At the HSE06 hybrid DFT level, neutral antisite Ti on the Ta sublattice in tetragonal Hf2TiTaN (space group P4/mmm, #123) (simulation box of 30 atoms) shows an electronic density of states near the Fermi level (within about 0.4 eV) of 0.515 states/eV per atom.